First-principles data

Calculations on Ga3TiO6 (R3, #146) with PBE (remark: doubtful) yield a density of electronic states g(E) within roughly 0.4 eV on either side of the Fermi level of 0.321 states/eV per atom and a spin polarisation of the electronic states near the Fermi level of 90.92 %.
Calculations on the point defect Al(Sn) in beta-Sn (with 12.5% aluminum) with PBE yield a density of electronic states g(E) within roughly 0.4 eV on either side of the Fermi level of 0.499 states/eV per atom.